Simulation summary

Within vdW-DF3-opt1, Ti₄Al₇Ge in #2 (close pair) is found to have a DOS near EF (about ±0.4 eV) of 0.521 states/eV per atom.
Zr6CoAs2 in P31m was studied in r2SCAN-L, where its DOS near EF (about ±0.4 eV) equals 0.860 states/eV per atom.
Within HSEsol, Ba₂Cu₄SnSb₃ in #115 is found to have a DOS near EF (about ±0.4 eV) of 0.269 states/eV per atom.
Within r2SCAN, the point defect Cd_In in Pd₃Cu₂In in #12 (1 in 6) is found to have a DOS near EF (about ±0.4 eV) of 0.276 states/eV per atom.